Simulation summary

- Ru-Mo-Al compound RuMo5Al2 (P-4m2, no. 115): SevenNet-0 (machine-learned potential) elastic tensor component C44 56.74 GPa, Poisson's ratio (Hill) 0.357, speed of sound (longitudinal, polycrystalline) 6.297 km/s, transverse sound velocity vt of the polycrystalline aggregate 2.966 km/s, ΘD (elastic) 400.5 K
- scandium gallium aluminum nitride (ScGaAl2N4) (P2/m, no. 10): r²SCAN ΔEf -1.29 eV per atom
- L21 AlNi2Ta, biaxial ε∥ = +0.5%, (001) plane: WC near-Fermi-level density of states (DOS, window half-width ≈ 0.2 eV) 0.586 states/eV per atom, Fermi velocity averaged over the Fermi surface 3.609 10⁵ m/s
- Zn2Pb2SeS3 (Pm): SevenNet-0 (machine-learned potential) isotropic shear modulus μ (Hill approximation) 11.24 GPa, aggregate Young's modulus Y (VRH) 30.93 GPa, Poisson's ratio (Hill) 0.377, speed of sound (longitudinal, polycrystalline) 3.108 km/s, transverse sound velocity vt of the polycrystalline aggregate 1.383 km/s, ΘD (elastic) 158.0 K
- Sb2SiO5 (Cmc21, no. 36): HSE calculated E_gap 3.83 eV
- Ag-In-Sn compound AgInSn (P63mc, no. 186): PET-OMat-S (machine-learned potential) (remark: without LO-TO splitting) highest Γ-point phonon frequency 123 1/cm
- hafnium indium carbide MAX phase, 12 GPa: MS0 mean atomic volume 16.1 Å³/atom
- Sc2TeSe (P-6m2, no. 187): r²SCAN near-Fermi-level density of states (DOS, window half-width ≈ 0.2 eV) 0.666 states/eV per atom, Fermi velocity averaged over the Fermi surface 2.878 10⁵ m/s, direction-averaged ωp 2.785 eV, bare in-plane plasma frequency ωp,ab 2.642 eV, c-axis Drude plasma frequency 3.053 eV, orientationally averaged ρλ figure of merit 23.36 10⁻¹⁶ Ω m²
- Tl2Se (P-3m1): vdW-DF3-opt1 near-Fermi-level density of states (DOS, window half-width ≈ 0.2 eV) 0.074 states/eV per atom
- CuCsClI (Cmcm, no. 63): BEEF-vdW mh* (harmonic average over directions) 0.992 m₀
- Li4OBr2 (I4/mmm, no. 139): r²SCAN static dielectric constant κ 12.5
- calcium magnesium tungsten oxide (CaMgW2O8) (I-4, no. 82): GGA-PBEsol (remark: doubtful) electron effective mass m* 2.45 m₀